First-principles data

When Pd12InSn3 (P4/mmm) is calculated with DFT-r2SCAN, the interband imaginary permittivity ε″ at 0.5 eV is 37, the interband imaginary permittivity ε″ at 0.75 eV is 29, the interband imaginary permittivity ε″ at 1 eV is 32, the interband imaginary permittivity ε″ at 1.25 eV is 46, the interband imaginary permittivity ε″ at 1.5 eV is 51 and the interband imaginary permittivity ε″ at 2 eV is 30.

When Ti4CuAuN2 (P-6m2) is calculated with DFT-r2SCAN, the interband imaginary permittivity ε″ at 0.5 eV is 65, the interband imaginary permittivity ε″ at 0.75 eV is 60, the interband imaginary permittivity ε″ at 1 eV is 49, the interband imaginary permittivity ε″ at 1.25 eV is 33, the interband imaginary permittivity ε″ at 1.5 eV is 25 and the interband imaginary permittivity ε″ at 2 eV is 18.

When Ba6In2O (Fm-3m) is calculated with DFT-r2SCAN, the interband imaginary permittivity ε″ at 3 eV is 7.2 and the interband imaginary permittivity ε″ at 5 eV is 3.9.

When Sc6Ni5Sn (Cmmm) is calculated with DFT-r2SCAN, the interband imaginary permittivity ε″ at 0.5 eV is 68, the interband imaginary permittivity ε″ at 0.75 eV is 27, the interband imaginary permittivity ε″ at 1 eV is 13, the interband imaginary permittivity ε″ at 1.25 eV is 7.9, the interband imaginary permittivity ε″ at 1.5 eV is 5.8 and the interband imaginary permittivity ε″ at 2 eV is 9.3.

We ran DFT-r2SCAN on Zn11GaSn (C2/m) and found that its interband imaginary permittivity ε″ at 3 eV is 7.2 and its interband imaginary permittivity ε″ at 5 eV is 1.5.

When FeRh2Pt (Pmm2) is calculated with DFT-r2SCAN, the interband imaginary permittivity ε″ at 0.5 eV is 125, the interband imaginary permittivity ε″ at 0.75 eV is 84, the interband imaginary permittivity ε″ at 1 eV is 66, the interband imaginary permittivity ε″ at 1.25 eV is 65, the interband imaginary permittivity ε″ at 1.5 eV is 57 and the interband imaginary permittivity ε″ at 2 eV is 37.

We ran DFT-r2SCAN on Hf3Se4 (C2/m) and found that its interband imaginary permittivity ε″ at 0.5 eV is 31, its interband imaginary permittivity ε″ at 0.75 eV is 29, its interband imaginary permittivity ε″ at 1 eV is 21, its interband imaginary permittivity ε″ at 1.25 eV is 18, its interband imaginary permittivity ε″ at 1.5 eV is 12 and its interband imaginary permittivity ε″ at 2 eV is 4.3.

We ran DFT-r2SCAN on SrPtZnSi2 (I-4m2) and found that its interband imaginary permittivity ε″ at 3 eV is 16 and its interband imaginary permittivity ε″ at 5 eV is 6.4.

When YMg2Pd2 (I4/mmm) is calculated with DFT-r2SCAN, the interband imaginary permittivity ε″ at 0.5 eV is 77, the interband imaginary permittivity ε″ at 0.75 eV is 70, the interband imaginary permittivity ε″ at 1 eV is 31, the interband imaginary permittivity ε″ at 1.25 eV is 19, the interband imaginary permittivity ε″ at 1.5 eV is 18 and the interband imaginary permittivity ε″ at 2 eV is 7.6.

When Yb4Ge3Si (Pmm2) is calculated with DFT-r2SCAN, the interband imaginary permittivity ε″ at 3 eV is 11 and the interband imaginary permittivity ε″ at 5 eV is 9.4.

When Ta12Sn3Sb (Pmmm) is calculated with DFT-r2SCAN, the interband imaginary permittivity ε″ at 3 eV is 17 and the interband imaginary permittivity ε″ at 5 eV is 12.

When Sc3AsTe3 (P63/m) is calculated with r2SCAN+rVV10, the interband imaginary permittivity ε″ at 0.5 eV is 6.2, the interband imaginary permittivity ε″ at 0.75 eV is 3.6, the interband imaginary permittivity ε″ at 1 eV is 2.4, the interband imaginary permittivity ε″ at 1.25 eV is 7.0, the interband imaginary permittivity ε″ at 1.5 eV is 6.2 and the interband imaginary permittivity ε″ at 2 eV is 7.9.